tetragonal YAu2Si2 in I4/mmm, No. 139 by GGA-PBEsol => resistivity from phonons at 300 K (in the basal plane) 17.51 μΩ cm, resistivity from phonons at 300 K (along c) 15.90 μΩ cm, electron-phonon coupling constant λ 0.359, electrons' mean free path at 300 K 10.38 nm